Simulation summary

At the r2SCAN meta-GGA level, orthorhombic SrCa5Sn10 (Amm2, #38) shows a transverse speed of sound in a polycrystal of 1.937 km/s and an elastic Debye temperature of 209.2 K.

According to r²SCAN+SOC, the (100) orthorhombic Hf3NbCN2 surface (Imm2, #44) (11.1 Å film) has a calculated band gap of 0.00 eV.

According to r²SCAN+D3(BJ), the (100) monoclinic Mg3Pt7 surface (C2/m, #12) (6.9 Å film) has a surface energy of 1.98 J/m².

According to r²SCAN+D4, a neutral interstitial hydrogen atom (H_i) in monoclinic AgSbO3 (C2/m, #12) (30-atom cell, from the pure elements) has a defect formation energy of 0.32 eV.

According to r2SCAN meta-GGA, a neutral Ga vacancy (site 2 of 5) in Ga5AlAsSb5 (P3m1) (36-atom cell) (remark: doubtful) has a net spin moment of the cell of 0.373 μB and a largest spin moment on one atom of 0.047 μB.

At the DFT-LDA level, NiAs-type TiS shows a density of states within about 0.4 eV of the Fermi level of 0.644 states/eV per atom.

According to DFT (PBEsol), orthorhombic NiPt2Ag5 (Cmmm, #65) has an energy of formation of 0.09 eV per atom.

According to SevenNet-l3i5+D3(BJ) (machine-learned potential), orthorhombic Cd5Se2STe2 (Imm2, #44) has a transverse speed of sound in a polycrystal of 1.474 km/s and an elastic Debye temperature of 159.2 K.

According to r2SCAN meta-GGA, Al5P2As3 (Imm2) (remark: doubtful) has a mean electron mass of 0.32 electron masses.

At the HSE03 level, a (110) film of Ba2MgAu (about 8 Å thick (on the ordered crystal's own axes), with Ni for the outermost Au) shows a work function of 2.34 eV.

At the PET-OMAD-S (machine-learned potential) level, the (10-10) hexagonal Y2RhGa3 surface (P63/mmc, #194) (14.2 Å film) shows a surface energy of 1.11 J/m².

At the mBEEF level, substitutional calcium on the tantalum site (CaTa) in tetragonal Ta4N5 (I4/m, #87) (6.25% Ca) shows a density of states within about 0.4 eV of the Fermi level of 0.194 states/eV per atom.

At the HSE06 hybrid DFT level, substitutional phosphorus on the oxygen site (PO) in rhombohedral Ca4IrO6 (R-3c, #167) (8.33% P) shows a calculated widest gap near the Fermi level of 1.218 eV, a calculated gap between filled and empty levels of 1.028 eV, a net spin moment of the cell of 1 μB and a largest spin moment on one atom of 0.264 μB.

According to r²SCAN+rVV10, neutral antisite silicon on the rhodium sublattice (SiRh) in rhombohedral Y2Rh3Si (R-3m, #166) (24-atom cell) has a density of states within about 0.4 eV of the Fermi level of 0.483 states/eV per atom.

At the DFT (PBEsol) level, tetragonal Sr4Zn (I4/mmm, #139) shows a density of states within about 0.4 eV of the Fermi level of 1.093 states/eV per atom.

At the OFR2 level, cubic VFe4Au (F-43m, #216) (remark: doubtful) shows a density of states within about 0.4 eV of the Fermi level of 0.644 states/eV per atom, a spin polarisation near the Fermi level of -12.24 % and a largest spin moment on one atom of 2.007 μB.

At the MACE-MPA-0 (machine-learned potential) level, Ag substituting for Cd (site 1 of 2) in MgCdTe2 (P1) (1 in 8) shows a substitution energy of 0.54 eV.

At the HSE06 hybrid DFT level, monoclinic Sr4P2ClBr (P2/m, #10) shows a calculated band gap of 2.31 eV.

At the DFT-LDA level, Te substituting for As in In2Al2P3As (Fmm2) (1 in 4) (remark: doubtful: it includes the strain energy of another functional's geometry) shows a substitution energy of 1.00 eV.

According to HSE06 hybrid DFT, the (100) tetragonal Ti2Si surface (I4/mcm, #140) (15.2 Å film) has a density of states within about 0.2 eV of the Fermi level of 0.390 states/eV per atom.

According to optB88-vdW, substitutional selenium on the sulfur site (SeS) in cubic Pd3S4 (Fd-3m, #227) (1 in 32) (remark: doubtful: it includes the strain energy of another functional's geometry) has a substitution energy of 0.26 eV.

At the DFT (PBEsol) level, the (11-20) trigonal MgZn2P2 surface (P-3m1, #164) (9.8 Å film) shows a surface energy of 0.90 J/m².

At the r²SCAN+D3(BJ) level, a neutral tantalum vacancy defect (VTa) (6-fold site) in monoclinic MgTiTa2O8 (C2, #5) (24-atom cell, from the pure elements) (remark: doubtful: it includes the strain energy of another functional's geometry) shows a defect formation energy of 17.09 eV.

According to optPBE-vdW, a neutral tantalum vacancy defect (VTa) in tetragonal ZrTaSi (P4/nmm, #129) (24-atom cell) has a density of states within about 0.4 eV of the Fermi level of 0.591 states/eV per atom.

According to SOGGA, substitutional nickel on the manganese site (NiMn) (3-fold site) in orthorhombic Mn6B2Si (Immm, #71) (1 in 24) (remark: doubtful: the cells may be in different spin or electronic states, so their differences needn't come from the stated change) has a net spin moment of the cell of 6.592 μB.

According to TM, FeSi2 (Fm-3m) has a density of states within about 0.2 eV of the Fermi level of 0.867 states/eV per atom and a mean Fermi velocity of 4.165 10⁵ m/s.

At the DFT (PBEsol) level, the neutral indium self-interstitial (In_i) in tetragonal BaPtIn3 (P4/nmm, #129) (30-atom cell, from the pure elements) shows a defect formation energy of 1.08 eV.

According to r²SCAN+SOC, substitutional palladium on the tin site (PdSn) in hexagonal Cu3Sn (P63/mmc, #194) (1 in 6) has a density of states within about 0.4 eV of the Fermi level of 0.285 states/eV per atom.

According to SevenNet-l3i5 (machine-learned potential), the (11-20) rhombohedral Ni3Si4 surface (R-3m, #166) (5.4 Å film) has a surface energy of 1.46 J/m².

At the SevenNet-0 (machine-learned potential) level, substitutional silicon on the gold site (SiAu) in tetragonal TiAu2 (I4/mmm, #139) (1 in 18) shows a substitution energy of 0.30 eV.

According to TM, HfNiGe (P63mc) has a density of states within about 0.2 eV of the Fermi level of 0.246 states/eV per atom.

According to DFT (PBEsol), a neutral interstitial nitrogen atom (N_i) in tetragonal CaScGa (P4/nmm, #129) (24-atom cell, from the pure elements) has a defect formation energy of -1.56 eV.